TiK₂S₃ (space group C2/c)
functional: r2SCAN+rVV10
remark: without LO-TO splitting
top zone-centre optical mode: 479 cm⁻¹

Ga₂Sr₂S₅ (space group Pbca)
functional: r²SCAN
remark: without LO-TO splitting
top zone-centre optical mode: 399 cm⁻¹

CsPrC₂O₆ (space group P1̄)
functional: r²SCAN
remark: without LO-TO splitting
top zone-centre optical mode: 1592 cm⁻¹

HfGeS (space group P4/nmm)
functional: r²SCAN
remark: without LO-TO splitting
top zone-centre optical mode: 307 cm⁻¹

SnIn₂CoO₆ (space group R3)
functional: r2SCAN+U
remark: without LO-TO splitting
top zone-centre optical mode: 631 cm⁻¹

Ca2FeAlO5 (space group Ima2)
functional: r2SCAN+U
remark: without LO-TO splitting
top zone-centre optical mode: 805 cm⁻¹

MgBaSe₂ (space group Pnma)
functional: r2SCAN+rVV10
remark: without LO-TO splitting
top zone-centre optical mode: 312 cm⁻¹

CdZnTeSe (space group Cc)
functional: r2SCAN+rVV10
remark: without LO-TO splitting
top zone-centre optical mode: 211 cm⁻¹